Simulation summary

[optB88-vdW//r2SCAN+rVV10] amorphous SiO2 with 4.1 OH/nm², reaction O-[C4H12NSi]* + MoOCl4 → O-MoCl4(O[C4H12NSi])* at a full inhibitor layer of bis(dimethylamino)dimethylsilane (bound by SiMe2(NMe2)2 + H* → SiC4H12N* + C2H7N; 2.1 per nm²), less one molecule per cell,, lateral cell area: 1.45 nm² (remark: not checked against measurements; one patch of a glass that a learned potential made; the adsorbed precursor is ionized, so this holds only at about one per cell; the reference layer relaxed to a lower form; the slab has a lower form): activation barrier (from the adsorbed state) = 2.34 eV
[RPBE//r2SCAN+rVV10] otherwise clean Si0.5Ge0.5(001)-(2×1) coherently strained to Si (−2.0% strain), reaction Cl* + H* → HCl(g) (recombinative desorption) at the two atoms of one dimer (Ge-Cl and Ge-H), 2.36 nm² slab cell (remark: r2SCAN+rVV10 missed its lab check on barriers; one random arrangement of the alloy; the reference surface relaxed to a lower form): activation barrier = 1.53 eV, reverse barrier (from the adsorbed products) = 0.18 eV, overall barrier (largest rise from any state to a later one, desorption included) = 1.53 eV
[rev-vdW-DF2//r2SCAN+rVV10] otherwise H-covered Si(110), reaction GeH4(g) → GeH3* + H* (dissociative adsorption) at two bonded surface atoms (bare Si and bare Si), 1.25 nm² cell (remark: r2SCAN+rVV10 missed its lab check on barriers): activation barrier (from the adsorbed state) = 0.47 eV, transition-state energy (relative to the separated reactants) = 0.11 eV, reverse barrier = 2.38 eV, overall barrier (largest rise from any state to a later one) = 0.47 eV